Calculated properties

When Hf3O3N2 [Cmcm, orthorhombic] is calculated with r2SCAN shifted to the HSE06 gap, the long-wavelength index of refraction is 2.19, the clamped-ion dielectric permittivity ε(∞) is 4.78, the RI at 589 nm is 2.25, the static electronic birefringence is 0.134, the birefringence Δn at 589 nm is 0.159 and the V_d is 29. We ran r2SCAN shifted to the HSE06 gap on CaLuGaO4 [Pnma] and found that its long-wavelength index of refraction is 1.82, its clamped-ion dielectric permittivity ε(∞) is 3.30, its RI at 589 nm is 1.84, its static electronic birefringence is 0.010, its birefringence Δn at 589 nm is 0.010 and its V_d is 48. We ran r2SCAN+rVV10 shifted to the HSE06 gap on KLiBe2Cl6 [R-3] and found that its long-wavelength index of refraction is 1.60, its clamped-ion dielectric permittivity ε(∞) is 2.57, its RI at 589 nm is 1.62, its static electronic birefringence is 0.063, its birefringence Δn at 589 nm is 0.066 and its V_d is 53. When C11H12Br2N2Pd [P-1, triclinic] is calculated with r2SCAN+rVV10 shifted to the HSE06 gap, the long-wavelength index of refraction is 1.92, the clamped-ion dielectric permittivity ε(∞) is 3.68, the RI at 589 nm is 2.01, the static electronic birefringence is 0.305, the birefringence Δn at 589 nm is 0.371 and the direct-transition absorption onset at α = 1 × 10⁴ cm⁻¹ is 2.69 eV. We ran r2SCAN+U shifted to the HSE06 gap on RbMnP3O9 [Pnma] and found that its long-wavelength index of refraction is 1.55, its clamped-ion dielectric permittivity ε(∞) is 2.39, its RI at 589 nm is 1.56, its static electronic birefringence is 0.023, its birefringence Δn at 589 nm is 0.024 and its V_d is 74. We ran r2SCAN+rVV10 shifted to the HSE06 gap on hexagonal Bi2Ge2Te5 and found that its long-wavelength index of refraction is 5.75, its clamped-ion dielectric permittivity ε(∞) is 33.1, its RI at 589 nm is 6.12, its static electronic birefringence is 0.230, its birefringence Δn at 589 nm is 0.283 and its direct-transition absorption onset at α = 1 × 10⁴ cm⁻¹ is 1.08 eV. We ran r2SCAN shifted to the HSE06 gap on NiMn3Cr8S16 [R3m] and found that its long-wavelength index of refraction is 2.87, its clamped-ion dielectric permittivity ε(∞) is 8.26, its RI at 589 nm is 3.13, its static electronic birefringence is 0.055, its birefringence Δn at 589 nm is 0.463 and its direct-transition absorption onset at α = 1 × 10⁴ cm⁻¹ is 1.73 eV. When CeBaS3 [Pnma, orthorhombic] is calculated with r2SCAN+rVV10 shifted to the HSE06 gap, the long-wavelength index of refraction is 2.56, the clamped-ion dielectric permittivity ε(∞) is 6.55, the RI at 589 nm is 3.10, the static electronic birefringence is 0.019, the birefringence Δn at 589 nm is 0.055 and the direct-transition absorption onset at α = 1 × 10⁴ cm⁻¹ is 2.25 eV. When AlFrS2 [C2/c, monoclinic] is calculated with r2SCAN+rVV10 shifted to the HSE06 gap, the long-wavelength index of refraction is 1.93, the clamped-ion dielectric permittivity ε(∞) is 3.72, the RI at 589 nm is 1.98, the static electronic birefringence is 0.055, the birefringence Δn at 589 nm is 0.060 and the V_d is 28. We ran r2SCAN shifted to the HSE06 gap+SOC on NpK3Rb2O6 [C2/m, monoclinic] and found that its long-wavelength index of refraction is 1.78, its clamped-ion dielectric permittivity ε(∞) is 3.15, its RI at 589 nm is 1.82, its static electronic birefringence is 0.013, its birefringence Δn at 589 nm is 0.017 and its V_d is 22. When LaB5O9 [P21/c] is calculated with r2SCAN shifted to the HSE06 gap, the long-wavelength index of refraction is 1.66, the clamped-ion dielectric permittivity ε(∞) is 2.77, the RI at 589 nm is 1.68, the static electronic birefringence is 0.021, the birefringence Δn at 589 nm is 0.022 and the V_d is 85. When Cr2ScYO6 [R3, rhombohedral] is calculated with r2SCAN+U shifted to the HSE06 gap, the long-wavelength index of refraction is 2.10, the clamped-ion dielectric permittivity ε(∞) is 4.39, the RI at 589 nm is 2.14, the static electronic birefringence is 0.041, the birefringence Δn at 589 nm is 0.043 and the V_d is 34. When Ni2Fe3VP6O24 [R3, rhombohedral] is calculated with r2SCAN+U shifted to the HSE06 gap, the long-wavelength index of refraction is 1.93, the clamped-ion dielectric permittivity ε(∞) is 3.72, the RI at 589 nm is 2.06, the static electronic birefringence is 0.006, the birefringence Δn at 589 nm is 0.044 and the direct-transition absorption onset at α = 1 × 10⁴ cm⁻¹ is 2.71 eV. We ran r2SCAN shifted to the HSE06 gap+SOC on ordered Cd0.8Zn0.2Te [R3m, rhombohedral] and found that its long-wavelength index of refraction is 2.70, its clamped-ion dielectric permittivity ε(∞) is 7.30, its RI at 589 nm is 2.98, its static electronic birefringence is 0.013, its birefringence Δn at 589 nm is 0.011 and its direct-transition absorption onset at α = 1 × 10⁴ cm⁻¹ is 1.47 eV. When V2BiRb3O8 [P-3m1, trigonal] is calculated with r2SCAN shifted to the HSE06 gap+SOC, the long-wavelength index of refraction is 1.96, the clamped-ion dielectric permittivity ε(∞) is 3.86, the RI at 589 nm is 2.03, the static electronic birefringence is 0.022, the birefringence Δn at 589 nm is 0.013 and the V_d is 19. When aluminum orthovanadate (AlVO4) [Cmcm, orthorhombic] is calculated with r2SCAN shifted to the HSE06 gap, the long-wavelength index of refraction is 2.05, the clamped-ion dielectric permittivity ε(∞) is 4.18, the RI at 589 nm is 2.10, the static electronic birefringence is 0.085, the birefringence Δn at 589 nm is 0.086 and the V_d is 26. We ran r2SCAN shifted to the HSE06 gap on ScTm2Na3O6 [C2/m, monoclinic] and found that its long-wavelength index of refraction is 1.81, its clamped-ion dielectric permittivity ε(∞) is 3.27, its RI at 589 nm is 1.84, its static electronic birefringence is 0.091, its birefringence Δn at 589 nm is 0.098 and its V_d is 43. When InBiTe [Pnma, orthorhombic] is calculated with r2SCAN+rVV10 shifted to the HSE06 gap, the long-wavelength index of refraction is 3.80, the clamped-ion dielectric permittivity ε(∞) is 14.5, the RI at 589 nm is 5.03, the static electronic birefringence is 0.393, the birefringence Δn at 589 nm is 1.254 and the direct-transition absorption onset at α = 1 × 10⁴ cm⁻¹ is 1.04 eV. We ran r2SCAN shifted to the HSE06 gap on Co4V3LiSb4 [I-42m, tetragonal] and found that its long-wavelength index of refraction is 4.39, its clamped-ion dielectric permittivity ε(∞) is 19.3, its RI at 589 nm is 6.66, its static electronic birefringence is 0.006, its birefringence Δn at 589 nm is 0.024 and its direct-transition absorption onset at α = 1 × 10⁴ cm⁻¹ is 1.68 eV. When Bi2TlLi4K [P4/mmm, tetragonal] is calculated with r2SCAN shifted to the HSE06 gap, the long-wavelength index of refraction is 5.27, the clamped-ion dielectric permittivity ε(∞) is 27.7, the RI at 589 nm is 2.36, the static electronic birefringence is 0.391, the birefringence Δn at 589 nm is 0.525 and the direct-transition absorption onset at α = 1 × 10⁴ cm⁻¹ is 0.60 eV. We ran r2SCAN shifted to the HSE06 gap on MgBi2O5 [Pbca, orthorhombic] and found that its long-wavelength index of refraction is 2.26, its clamped-ion dielectric permittivity ε(∞) is 5.12, its RI at 589 nm is 2.48, its static electronic birefringence is 0.044, its birefringence Δn at 589 nm is 0.114 and its direct-transition absorption onset at α = 1 × 10⁴ cm⁻¹ is 2.27 eV. We ran r2SCAN shifted to the HSE06 gap on AlLi3Sb2 [Ibam, orthorhombic] and found that its long-wavelength index of refraction is 3.18, its clamped-ion dielectric permittivity ε(∞) is 10.1, its RI at 589 nm is 3.96, its static electronic birefringence is 0.288, its birefringence Δn at 589 nm is 0.680 and its direct-transition absorption onset at α = 1 × 10⁴ cm⁻¹ is 1.67 eV. When MnPbLi4O6 [C2, monoclinic] is calculated with r2SCAN+U shifted to the HSE06 gap, the long-wavelength index of refraction is 2.12, the clamped-ion dielectric permittivity ε(∞) is 4.48, the RI at 589 nm is 2.20, the static electronic birefringence is 0.124, the birefringence Δn at 589 nm is 0.143 and the V_d is 18. We ran r2SCAN+U+rVV10 shifted to the HSE06 gap on O1-NiO2 [P-3m1] and found that its long-wavelength index of refraction is 2.98, its clamped-ion dielectric permittivity ε(∞) is 8.89, its RI at 589 nm is 3.38, its static electronic birefringence is 0.666, its birefringence Δn at 589 nm is 0.822 and its direct-transition absorption onset at α = 1 × 10⁴ cm⁻¹ is 2.73 eV. When RhAlCa2O5 [Cmc21, orthorhombic] is calculated with r2SCAN shifted to the HSE06 gap, the long-wavelength index of refraction is 2.06, the clamped-ion dielectric permittivity ε(∞) is 4.26, the RI at 589 nm is 2.13, the static electronic birefringence is 0.162, the birefringence Δn at 589 nm is 0.193 and the V_d is 21. We ran r2SCAN shifted to the HSE06 gap on AgPm3O6 [P-1, triclinic] and found that its long-wavelength index of refraction is 2.23, its clamped-ion dielectric permittivity ε(∞) is 4.98, its RI at 589 nm is 2.39, its static electronic birefringence is 0.420, its birefringence Δn at 589 nm is 0.589 and its direct-transition absorption onset at α = 1 × 10⁴ cm⁻¹ is 2.66 eV. When ordered Cs0.5Rb1.5CdPb [Pm, monoclinic] is calculated with r2SCAN shifted to the HSE06 gap+SOC, the long-wavelength index of refraction is 3.50, the clamped-ion dielectric permittivity ε(∞) is 12.3, the RI at 589 nm is 3.02, the static electronic birefringence is 0.751, the birefringence Δn at 589 nm is 1.179 and the direct-transition absorption onset at α = 1 × 10⁴ cm⁻¹ is 0.72 eV. We ran r2SCAN shifted to the HSE06 gap on Zr9YO20 [P1, triclinic] and found that its long-wavelength index of refraction is 2.20, its clamped-ion dielectric permittivity ε(∞) is 4.86, its RI at 589 nm is 2.38, its static electronic birefringence is 0.086, its birefringence Δn at 589 nm is 0.307 and its direct-transition absorption onset at α = 1 × 10⁴ cm⁻¹ is 2.21 eV. When C9H8N4 [P42/n, tetragonal] is calculated with r2SCAN+rVV10 shifted to the HSE06 gap, the long-wavelength index of refraction is 1.63, the clamped-ion dielectric permittivity ε(∞) is 2.65, the RI at 589 nm is 1.65, the static electronic birefringence is 0.027, the birefringence Δn at 589 nm is 0.028 and the V_d is 49. We ran r2SCAN shifted to the HSE06 gap on zirconium pyroarsenate (ZrAs2O7) [Pnnm, orthorhombic] and found that its long-wavelength index of refraction is 1.63, its clamped-ion dielectric permittivity ε(∞) is 2.67, its RI at 589 nm is 1.66, its static electronic birefringence is 0.025, its birefringence Δn at 589 nm is 0.026 and its V_d is 43. We ran r2SCAN+rVV10 shifted to the HSE06 gap on C12H30N8O6Pt [P-1, triclinic] and found that its long-wavelength index of refraction is 1.75, its clamped-ion dielectric permittivity ε(∞) is 3.06, its RI at 589 nm is 1.80, its static electronic birefringence is 0.365, its birefringence Δn at 589 nm is 0.452 and its V_d is 17. We ran r2SCAN+rVV10 shifted to the HSE06 gap on Ca5As4 [Cmce, orthorhombic] and found that its long-wavelength index of refraction is 2.95, its clamped-ion dielectric permittivity ε(∞) is 8.70, its RI at 589 nm is 3.27, its static electronic birefringence is 0.086, its birefringence Δn at 589 nm is 0.082 and its direct-transition absorption onset at α = 1 × 10⁴ cm⁻¹ is 1.31 eV.